crystal & space group & system & theory & remark & result \\
\hline
hexagonal Co & P63/mmc, No. 194 & cleavage along a (0001) plane doped with Ag at Co sites, 4.78 Ag atoms/nm² (1 per 4 primitive surface cells), charge-neutral supercell, cleaved between atomic layers 1.98 Å apart & r2SCAN+rVV10 on rescaled PBEsol geometries & not checked against measurements & relaxed W_sep (total for the two surfaces) 4.08 J/m^2 \\
cubic SiC & F-43m, No. 216 & cleavage fracture on (111) planes, complementary Si- and C-terminated surfaces, initial interplanar distance 1.89 Å at the cleavage plane & DFT-r2SCAN & not checked against measurements; may depend on the slab's thickness & relaxed cleavage energy (sum over both faces, 1×1 cell) 6.95 J/m^2; unrelaxed cleavage energy (total for both faces) 7.48 J/m^2; unrelaxed work of separation per bond broken 3.84 eV \\
cubic IrAl intermetallic & Pm-3m, No. 221 & cleavage fracture on (100) planes, complementary Al- and Ir-terminated surfaces, initial interplanar distance 1.50 Å at the cleavage plane & r2SCAN+rVV10 on r2SCAN geometries & not checked against measurements & relaxed cleavage energy (sum over both faces, 1×1 cell) 7.11 J/m^2; unrelaxed cleavage energy (total for both faces) 7.62 J/m^2; critical stress σc for rigid cleavage, estimated at the r²SCAN peak-stress opening 38.7 GPa \\
cubic magnesium aluminum oxide (MgAl2O4) & Fd-3m, No. 227 & cleavage fracture on (311) planes, spinel structure, a cut that shares one atomic plane's atoms between the two sides, with O outermost on both sides & r2SCAN+rVV10 on r2SCAN geometries & not checked against measurements; may depend on the slab's thickness & relaxed cleavage energy (sum over both faces, 1×1 cell) 4.54 J/m^2 \\
cubic Al & Fm-3m, No. 225 & (111) cleavage through a layer of interstitial H, Γ_H = 14.52 nm⁻² (1 per primitive 2D cell), cell charge q = 0, cleaved between atomic planes spaced by 2.30 Å & DFT-r2SCAN & not checked against measurements; the guests by themselves already part the crystal & relaxed W_sep (total for the two surfaces) 1.054 J/m^2 \\
tetragonal molybdenum silicide (MoSi2) & I4/mmm, No. 139 & cleavage fracture on (103) planes, C11b phase, cleavage at an interlayer spacing of 2.00 Å, mixed Mo/Si termination on both faces & DFT-r2SCAN & not checked against measurements; r2SCAN probably overstates the clean faces' magnetism & relaxed cleavage energy (sum over both faces, 1×1 cell) 4.84 J/m^2; unrelaxed cleavage energy (total for both faces) 5.08 J/m^2; σ_max of the rigid traction–separation curve 44.0 GPa; separation δ at maximum traction 0.53 Å; unrelaxed work of separation per bond broken 0.70 eV \\
cubic Ru & Fm-3m, No. 225 & cleavage fracture on (100) planes, interlayer spacing 1.89 Å at the cleavage plane & RPBE on rescaled r2SCAN geometries & not checked against measurements; may be of another magnetic state & relaxed cleavage energy (sum over both faces, 1×1 cell) 5.52 J/m^2; unrelaxed cleavage energy (total for both faces) 5.78 J/m^2; critical stress σc for rigid cleavage, estimated at the r²SCAN peak-stress opening 38.2 GPa \\
cubic Au & Fm-3m, No. 225 & cleavage fracture on (111) planes, interlayer spacing 2.38 Å at the cleavage plane & PBEsol on rescaled r2SCAN geometries & not checked against measurements & relaxed cleavage energy (sum over both faces, 1×1 cell) 1.98 J/m^2; unrelaxed cleavage energy (total for both faces) 1.985 J/m^2; critical stress σc for rigid cleavage, estimated at the r²SCAN peak-stress opening 15.5 GPa \\
cubic Cu & Fm-3m, No. 225 & cleavage along a (111) plane doped with Pd at Cu sites, 4.52 Pd atoms/nm² (1 per 4 primitive surface cells), charge-neutral supercell, cleaved between atomic layers 2.06 Å apart & PBEsol on rescaled r2SCAN geometries & not checked against measurements & relaxed W_sep (total for the two surfaces) 3.22 J/m^2 \\
cubic Fe & Im-3m, No. 229 & cleavage along a (110) plane doped with Ni at Fe sites, 4.55 Ni atoms/nm² (1 per 4 primitive surface cells), charge-neutral supercell, cleaved between atomic layers 1.97 Å apart & r2SCAN on rescaled PBEsol geometries & not checked against measurements & relaxed W_sep (total for the two surfaces) 4.93 J/m^2 \\
cubic Si & Fd-3m, No. 227 & cleavage fracture on (311) planes, stepped fracture surface, in-plane cell vectors of 7.69 and 13.33 Å at 73° to each other & PBEsol on rescaled r2SCAN geometries & not checked against measurements; may be of another magnetic state & relaxed W_sep (two-surface total, lowest-energy r2SCAN geometry found) 2.73 J/m^2 \\
hexagonal tantalum nitride (TaN) & P-6m2, No. 187 & cleavage fracture on (11-20) planes, WC-type, stepped cleavage, 2.88 × 10.17 Å surface cell & PBEsol on rescaled r2SCAN geometries & not checked against measurements & relaxed W_sep (two-surface total, lowest-energy r2SCAN geometry found) 6.63 J/m^2 \\
FeAl & Pm-3m & cleavage on the (100) plane, cut between atomic planes 1.42 Å apart, with Fe outermost on one side and Al on the other, reconstructed in a cell of 2.84 × 5.68 Å & r2SCAN+rVV10 on r2SCAN geometries & not checked against measurements & relaxed W_sep (two-surface total, lowest-energy r2SCAN geometry found) 5.43 J/m^2 \\
cubic cobalt silicide (CoSi2) & Fm-3m, No. 225 & cleavage fracture on (100) planes, fluorite-type structure, with a stepped cut in a cell of 5.31 × 5.31 Å & DFT-r2SCAN & not checked against measurements; r2SCAN probably overstates the clean faces' magnetism & relaxed W_sep (two-surface total, lowest-energy r2SCAN geometry found) 4.93 J/m^2 \\
cubic titanium nitride (TiN) & Fm-3m, No. 225 & cleavage fracture on (111) planes, stepped fracture surface, in-plane cell vectors of 5.98 and 5.98 Å at 60° to each other & RPBE on rescaled r2SCAN geometries & not checked against measurements & relaxed W_sep (two-surface total, lowest-energy r2SCAN geometry found) 4.41 J/m^2 \\
WC & P-6m2 & cleavage on the (10-10) plane, WC-type structure, cut between atomic planes 1.68 Å apart, with C outermost on one side and W on the other & RPBE on rescaled r2SCAN geometries & not checked against measurements & relaxed cleavage energy (sum over both faces, 1×1 cell) 6.26 J/m^2; unrelaxed cleavage energy (total for both faces) 7.48 J/m^2; critical stress σc for rigid cleavage, estimated at the r²SCAN peak-stress opening 61.4 GPa \\
SiO2 & P3121 & cleavage on the (10-11) plane, α-quartz structure, a corrugated cut whose sides interlock by 0.76 Å, with O outermost on both sides & PBEsol on rescaled r2SCAN geometries & not checked against measurements; the slab may have begun to change phase, so it may depend on the thickness; the indices depend on the axes' setting, which may be turned 180° about c from the usual one & relaxed cleavage energy (sum over both faces, 1×1 cell) 1.973 J/m^2 \\
cubic tantalum carbide (TaC) & Fm-3m, No. 225 & cleavage fracture on (111) planes, stepped fracture surface, in-plane cell vectors of 6.31 and 6.31 Å at 60° to each other & PBEsol on rescaled r2SCAN geometries & not checked against measurements & relaxed W_sep (two-surface total, lowest-energy r2SCAN geometry found) 6.89 J/m^2 \\
rhombohedral lithium tantalum oxide (LiTaO3) & R3c, No. 161 & cleavage fracture on (11-20) planes, LiNbO3-type structure, a cut that shares one atomic plane's atoms between the two sides, with Li and Ta outermost on both sides & PBEsol on rescaled r2SCAN geometries & not checked against measurements; may depend on the slab's thickness; the slab may have begun to change phase, so it may depend on the thickness & relaxed cleavage energy (sum over both faces, 1×1 cell) 2.58 J/m^2 \\
cubic Rh & Fm-3m, No. 225 & cleavage along a (111) plane doped with As at Rh sites, 4.0 As atoms/nm² (1 per 4 primitive surface cells), charge-neutral supercell, cleaved between atomic layers 2.19 Å apart & PBEsol on rescaled r2SCAN geometries & not checked against measurements & relaxed W_sep (total for the two surfaces) 4.05 J/m^2 \\
rhombohedral GeTe & R3m, No. 160 & cleavage fracture on (11-20) planes, polar rhombohedral structure, cut between atomic planes 2.09 Å apart, with Ge and Te outermost on both sides & PBEsol on rescaled r2SCAN geometries & not checked against measurements & relaxed cleavage energy (sum over both faces, 1×1 cell) 0.866 J/m^2; unrelaxed cleavage energy (total for both faces) 1.187 J/m^2; critical stress σc for rigid cleavage, estimated at the r²SCAN peak-stress opening 8.26 GPa \\
Ag & Fm-3m & cleavage on the (110) plane, cut between atomic planes 1.45 Å apart & DFT-r2SCAN & not checked against measurements & relaxed cleavage energy (sum over both faces, 1×1 cell) 2.14 J/m^2; unrelaxed cleavage energy (total for both faces) 2.20 J/m^2; σ_max of the rigid traction–separation curve 12.2 GPa; separation δ at maximum traction 0.6 Å; unrelaxed work of separation per bond broken 0.27 eV \\
L12 Al3Sc(111) / about 10 Å of melt-quenched TiN / L12 Al3Sc(111) junction & - & mean of 3 small samples, listed from the bottom up, close-packed rows parallel, the two leads twinned & DFT-r2SCAN & this method missed its lab check; a learned potential made the glass; the film has reacted with the leads; the parted faces rebuild; it has moments that may be an artifact & relaxed W_sep at the weakest rigid cut 2.09 J/m^2 \\
tetragonal TaAl3 intermetallic & I4/mmm, No. 139 & cleavage fracture on (100) planes, D022 structure, cut between atomic planes 1.92 Å apart, with Ta and Al outermost on both sides & PBEsol on rescaled r2SCAN geometries & not checked against measurements & relaxed cleavage energy (sum over both faces, 1×1 cell) 4.30 J/m^2; unrelaxed cleavage energy (total for both faces) 4.42 J/m^2; critical stress σc for rigid cleavage, estimated at the r²SCAN peak-stress opening 30.1 GPa \\